According to r2SCAN+D4, GeSe [Pmn21] has a ΔE_f of -0.19 eV/atom. In experiments on GeSe (Pnma), the formation enthalpy is -50.3 kJ/mol, or -0.26066 eV/atom (298.15 K).

According to r2SCAN, HfRb2F6 [#164] has a ΔE_f of -3.72 eV/atom.

At the r2SCAN level, ZrNiGa [P-62m] shows a ΔE_f of -0.69 eV/atom.

At the r2SCAN level, Sn2RhNd [#63] shows a ΔE_f of -0.79 eV/atom.

At the r2SCAN level, ZnTh2Sb2N2 [#5] shows a ΔE_f of -1.23 eV/atom.

At the r2SCAN level, CuAl3Te5 [P1] shows a ΔE_f of -0.49 eV/atom.

At the r2SCAN level, tetragonal LiYO2 [I41/amd] shows a ΔE_f of -3.15 eV/atom.

According to r2SCAN+rVV10, defect chalcopyrite HgGa2Te4 [I-4] has a ΔE_f of -0.35 eV/atom.